α-MgCl2 (R-3m), at 1 GPa by PBE+D3(BJ) -> unit-cell parameter a 3.591 angstrom, cell length c 17.08 angstrom, density ρ 2.487 g/cm3, avg. NN distance rNN 2.488 angstrom, minimum first-shell coordination distance d_min of Cl 2.488 angstrom, maximum distance from Cl to its first-shell neighbors 2.488 angstrom [measured: MgCl2 (R-3m) at ambient pressure: a = 3.632, c = 17.795 Å; MgCl2 (hexagonal, R-3m) at ambient pressure: density 2320 kg/m³ (298 K)]
FePt3 (P4/mmm), +1.6% uniaxial strain along [001] by PBEsol -> unit-cell parameter a 3.844 angstrom, cell length c 3.886 angstrom, density ρ 18.54 g/cm3, avg. NN distance rNN 2.718 angstrom, minimum first-shell coordination distance d_min of Pt 2.718 angstrom, maximum distance from Pt to its first-shell neighbors 2.733 angstrom [measured: unstrained FePt3 (isoferroplatinum, Pm-3m): density 18.41 g/cm³ (calculated from X-ray cell)]
Ti3ZrSi8 (#21), +1% (001) biaxial strain by PBE -> unit-cell parameter a 8.477 angstrom, unit-cell parameter b 8.766 angstrom, cell length c 4.867 angstrom, density ρ 4.220 g/cm3, avg. NN distance rNN 2.576 angstrom, minimum first-shell coordination distance d_min of Ti 2.565 angstrom
Al2GaSb3 (#119), -0.5% axial strain in the [001] direction by PBEsol -> unit-cell parameter a 4.363 angstrom, cell length c 18.31 angstrom, density ρ 4.660 g/cm3, avg. NN distance rNN 2.660 angstrom, minimum first-shell coordination distance d_min of Al 2.665 angstrom, maximum distance from Al to its first-shell neighbors 2.667 angstrom
HgS (#186), starting from P63mc structure 1 by r²SCAN -> unit-cell parameter a 4.200 angstrom, cell length c 34.29 angstrom, density ρ 7.377 g/cm3, avg. NN distance rNN 2.571 angstrom, minimum pair distance r_min around Hg sites 2.571 angstrom [measured: HgS (phase not stated): density 8.1 g/cm³ (given as specific gravity)]
Eu4Rh7Pb6 (Im-3m) by PBE+U -> unit-cell parameter a 9.147 angstrom
CaSrO2 (#187) by PBEsol -> unit-cell parameter a 3.412 angstrom, cell length c 5.984 angstrom, density ρ 4.395 g/cm3, avg. NN distance rNN 2.454 angstrom, minimum first-shell coordination distance d_min of Ca 2.434 angstrom, maximum distance from Ca to its first-shell neighbors 2.434 angstrom
SnTi2PbO6 (#123) by PBEsol -> unit-cell parameter a 3.914 angstrom, cell length c 7.826 angstrom, density ρ 7.170 g/cm3, avg. NN distance rNN 2.116 angstrom
Al8Fe4Tb (#139) by PBE -> unit-cell parameter a 8.707 angstrom, cell length c 5.023 angstrom
NbWMo2S8 (Imm2) by r2SCAN+D3(BJ) -> unit-cell parameter a 3.212 angstrom, unit-cell parameter b 24.44 angstrom, cell length c 5.571 angstrom, density ρ 5.508 g/cm3, avg. NN distance rNN 2.409 angstrom, minimum first-shell coordination distance d_min of S 2.399 angstrom
PdMoTe4 (P-3m1), at 1.5 GPa by rev-vdW-DF2 -> unit-cell parameter a 3.815 angstrom, cell length c 11.71 angstrom, density ρ 8.017 g/cm3, avg. NN distance rNN 2.716 angstrom, minimum first-shell coordination distance d_min of Mo 2.767 angstrom, maximum distance from Mo to its first-shell neighbors 2.767 angstrom
Zn5S4Se (#160), +1% axial strain in the [0001] direction by PBEsol -> unit-cell parameter a 3.816 angstrom, cell length c 47.47 angstrom, density ρ 4.445 g/cm3, avg. NN distance rNN 2.338 angstrom, minimum first-shell coordination distance d_min of Se 2.399 angstrom, maximum distance from Se to its first-shell neighbors 2.447 angstrom